tetragonal Y4As3S [I4/mmm] by r2SCAN meta-GGA -> Y 4d PDOS at EF (states/eV/Y atom) 0.34, As 4s PDOS at EF (states/eV/As atom) 0.002, As 4p PDOS at EF (states/eV/As atom) 0.068, S 3p PDOS at EF (states/eV/S atom) 0.039
CaLaPd4Sn2 [P-6m2] by r2SCAN meta-GGA -> density of electronic states at εF 0.55 per eV per atom
Cu3Au12In [P4/mmm] by r2SCAN meta-GGA -> unscreened Drude ħω_p 7.03 eV, lowest principal unscreened plasma frequency 6.77 eV, localized surface plasmon resonance quality factor −ε1/ε2 at 633 nm 2.4, solar absorptance of an opaque sample 22 %, daylight transmittance of a 10 nm film 51 %, energy width ΔE of the hyperbolic window 0.00 eV
Pd8Cu2Ge [C2/m] by r2SCAN meta-GGA -> minimum Pd–Cu interatomic distance 2.53 Å, minimum Pd–Ge interatomic distance 2.55 Å
Y6PTe5 [C2/m] by r2SCAN+rVV10 -> ε2 at 0.5 eV excluding the intraband (Drude) term 38, ε2 at 0.75 eV excluding the intraband (Drude) term 30, ε2 at 1 eV excluding the intraband (Drude) term 25, ε2 at 1.25 eV excluding the intraband (Drude) term 19, ε2 at 1.5 eV excluding the intraband (Drude) term 9.1, ε2 at 2 eV excluding the intraband (Drude) term 4.5
tetragonal SrAgMgF6 [P42nm] by r2SCAN meta-GGA -> silver electric field gradient (Vzz) 27.1 ×10²¹ V/m², (Vxx − Vyy)/Vzz at the Ag site 0.13, strontium electric field gradient (Vzz) -6.61 ×10²¹ V/m², (Vxx − Vyy)/Vzz at the Sr site 0.96, Sr NQCC (absolute value) 48.7 MHz, highest ν_NQR(Sr) 7.48 MHz
trigonal NaLiPuBr6 [P-31c] by r2SCAN+U -> formation energy per atom -1.68 eV atom⁻¹
monoclinic RbC6HO4Cl2·2H2O [P21/c] by r2SCAN+rVV10 -> average QTAIM atomic volume of Rb 26.6 Å³, average QTAIM atomic volume of H 1.8 Å³, average QTAIM atomic volume of C 7.2 Å³, average QTAIM atomic volume of O 17.3 Å³, average QTAIM atomic volume of Cl 26.0 Å³
triclinic Ag3Zn4Al4 [P-1] by r2SCAN meta-GGA -> formation energy per atom 0.03 eV atom⁻¹
monoclinic KPbB5O9 [P21/c] by r2SCAN shifted to the HSE06 gap + SOC -> direct absorption edge (α = 1 μm⁻¹) 5.41 eV, calculated E_onset − Eg 0.00 eV, direct absorption edge (α = 10 μm⁻¹) 5.60 eV, α at 589 nm (direct transitions only) 0.00 per μm, η_max of an ideal 0.5 μm thick solar cell (direct transitions only) 0.0 %
Pd3In2Sb2 [P21/c] by r2SCAN meta-GGA -> minimum Pd–Sb interatomic distance 2.61 Å, minimum Pd–In interatomic distance 2.70 Å
Y6Ag5In [Cmmm] by r2SCAN meta-GGA -> 400–700 nm absorption cross section per volume of a sphere in water in the small-particle limit 26 μm²/μm³, 700–1350 nm absorption cross section per volume of a sphere in water in the small-particle limit 9.0 μm²/μm³
CaSc3Pd8 [R3m] by r2SCAN meta-GGA -> ε2 at 3 eV excluding the intraband (Drude) term 12, ε2 at 5 eV excluding the intraband (Drude) term 6.7
FeAgZn4 [P4/mmm] by r2SCAN meta-GGA -> average Bader charge of Fe 0.16 e, average Bader charge of Ag -0.20 e, average Bader charge of Zn 0.01 e
monoclinic CsErP4O12 [P21/c] by r2SCAN meta-GGA -> formation energy per atom -2.68 eV atom⁻¹
GdH2Cl [R-3m] by r2SCAN+rVV10 shifted to the HSE06 gap -> calculated E_onset − Eg 0.37 eV, direct absorption edge (α = 10 μm⁻¹) 3.39 eV, α at 589 nm (direct transitions only) 0.00 per μm, η_max of an ideal 0.5 μm thick solar cell (direct transitions only) 4.7 %
rhombohedral Lu(OH)3 [R-3] by r2SCAN shifted to the HSE06 gap -> direct absorption edge (α = 1 μm⁻¹) 6.70 eV, calculated E_onset − Eg 0.05 eV, direct absorption edge (α = 10 μm⁻¹) 8.42 eV, α at 589 nm (direct transitions only) 0.00 per μm, η_max of an ideal 0.5 μm thick solar cell (direct transitions only) 0.0 %
triclinic Fe7Sb10O18Cl8 [P-1] by r2SCAN+U+rVV10 -> minimum Fe–O interatomic distance 1.90 Å, minimum Sb–O interatomic distance 1.94 Å, minimum Fe–Cl interatomic distance 2.48 Å
tetragonal V5GaSi2 [I4/mcm] by r2SCAN meta-GGA -> V 3d PDOS at EF (states/eV/V atom) 0.58, Ga 4s PDOS at EF (states/eV/Ga atom) 0.004, Ga 4p PDOS at EF (states/eV/Ga atom) 0.040, Si 3p PDOS at EF (states/eV/Si atom) 0.052
monoclinic CuMg2Cl6 [C2/m] by r2SCAN+U+rVV10 -> n(Cu 3d) per atom summed over filled states 9.3, mean energy of the filled copper 3d states measured from the valence band edge -3.79 eV, n(Cl 3p) per atom summed over filled states 5.7, mean energy of the filled chlorine 3p states measured from the valence band edge -2.47 eV
RbMnS2 [Fddd] by r2SCAN+rVV10 -> atomic volume 26.5 A^3/atom
orthorhombic VAu5 [Cmmm] by r2SCAN meta-GGA -> net spin moment 0.00 μ_B/atom
cubic Co7Pd [Fm-3m] by r2SCAN meta-GGA -> shortest Co–Co distance 2.53 Å, minimum Co–Pd interatomic distance 2.53 Å
triclinic C34H28O2 [P-1] by r2SCAN+rVV10 shifted to the HSE06 gap -> real part of the refractive index at 589 nm with the electric field 13° off the a axis 1.75, 589 nm refractive index for polarization 30° off the c-axis 1.83, refractive index for 589 nm light polarised at an angle of 49° to the b-axis 1.96
tetragonal MgAgIn [I4mm] by r2SCAN meta-GGA -> optical dielectric constant (real part, 633 nm) -9.4, ε2 at 633 nm 31
rhombohedral Cs4KLiFe2F12 [R-3m] by HSE06 hybrid DFT -> magnitude of the largest Fe magnetic moment within atomic spheres 4.09 Bohr magnetons
triclinic BaSrLaWO6 [P-1] by r2SCAN+U -> n(Ba 5p) per atom summed over filled states 5.9, mean energy of the filled barium 5p states measured from the valence band edge -12.84 eV, n(La 5d) per atom summed over filled states 1.3, mean energy of the filled lanthanum 5d states measured from the valence band edge -4.43 eV, n(La 4f) per atom summed over filled states 0.3, mean energy of the filled lanthanum 4f states measured from the valence band edge -3.46 eV
monoclinic Rb3VO(CO3)(O2)2 [Cm] by r2SCAN meta-GGA -> minimum C–O interatomic distance 1.26 Å, shortest O–O distance 1.45 Å, minimum V–O interatomic distance 1.62 Å, minimum Rb–O interatomic distance 2.80 Å
Ba3Cu3Si2 [R-3m] by r2SCAN meta-GGA -> 400–700 nm absorption cross section per volume of a sphere in water in the small-particle limit 19 μm²/μm³, 700–1350 nm absorption cross section per volume of a sphere in water in the small-particle limit 7.3 μm²/μm³
orthorhombic Sr(HF2)2 [Fddd] by r2SCAN meta-GGA -> formation energy per atom -2.81 eV atom⁻¹
monoclinic Ba3Ni2P4 [C2/m] by r2SCAN meta-GGA -> unscreened Drude ħω_p 3.22 eV, lowest principal unscreened plasma frequency 1.26 eV, lowest-energy plasmon 11.97 eV, solar absorptance of an opaque sample 59 %, daylight transmittance of a 10 nm film 49 %, energy width ΔE of the hyperbolic window 0.00 eV
rhombohedral Sc8GeAs3Te4 [R-3m] by r2SCAN meta-GGA -> reflection dip wavelength λ_dip 480 nm, R at the reflectance dip 34 %